Computed values

Task: estimate the HSE06 result for a Mo_{i} center in wurtzite cadmium selenide [#186].
Answer: shortest Mo–Se bond length, q = +3 2.72 Å, shortest Mo–Se bond length, q = +2 2.74 Å and shortest Mo–Se bond length, q = +1 2.84 Å

Task: estimate the DD-RSH-CAM result for a Mo_{Ge} center in alpha-germanium selenide (remark: this charge state isn't settled).
Answer: shortest Mo–Se bond length, q = +1 2.55 Å, Mo displacement from the ideal lattice site, charge state +1 0.81 Å, shortest Mo–Se bond length, q = 0 2.57 Å, Mo displacement from the ideal lattice site, charge state 0 0.92 Å, shortest Mo–Ge bond length, q = -1 2.53 Å and Mo displacement from the ideal lattice site, charge state -1 0.95 Å

Task: estimate the DD-RSH-CAM result for a Mo_{As} center in arsenic triselenide [#12] (on the 4i site with 6 Se neighbours at a mean 2.68 Å).
Answer: shortest Mo–Se bond length, q = +1 2.57 Å, Mo displacement from the ideal lattice site, charge state +1 0.16 Å, shortest Mo–Se bond length, q = 0 2.60 Å and Mo displacement from the ideal lattice site, charge state 0 0.17 Å

Task: estimate the HSE06 result for a Mo_{i} center in GeAsSe [#52] (remark: this charge state isn't settled).
Answer: shortest Mo–Se bond length, q = +3 2.56 Å, shortest Mo–Ge bond length, q = +2 2.57 Å, shortest Mo–Ge bond length, q = +1 2.41 Å, shortest Mo–Ge bond length, q = 0 2.46 Å, shortest Mo–Ge bond length, q = -1 2.43 Å and shortest Mo–Ge bond length, q = -4 2.46 Å

Task: estimate the HSE06 result for a Mo_{Ge} center in cristobalite-like germanium diselenide [#122].
Answer: shortest Mo–Se bond length, q = -2 2.40 Å and Mo displacement from the ideal lattice site, charge state -2 0.48 Å